Simulation summary

rhombohedral Ca3Mg3Al10Te20 (#146); r²SCAN; bulk modulus B 22 GPa
ε-Cu3Sb (Pmmn); GGA-PBEsol; bulk modulus B 108 GPa
rhombohedral Li6Ta7N14 (#148); r²SCAN; bulk modulus B 138 GPa
Ca7Ta8O27 (R3m); r²SCAN; bulk modulus B 150 GPa
monoclinic LiTa5Os4 (#12); r²SCAN; bulk modulus B 253 GPa
rhombohedral Mn13Pt6Sb13 (#146); r²SCAN; bulk modulus B 80 GPa
hexagonal CuScHf2N4 (#194); r²SCAN; bulk modulus B 209 GPa
Tm3Pd3Ga8 (Immm); r²SCAN; bulk modulus B 106 GPa